PBEsol gives GaAlPAs (Pmm2) (superlattice with 1/1 periodicity) a density of 3.910 g/cm³, a mean distance to the nearest neighbour of 2.394 Å, a lattice constant a of 3.933 Å, a lattice constant b of 3.936 Å, a lattice constant c of 5.558 Å and a mean distance from Al to its 4 nearest neighbours of 2.409 Å.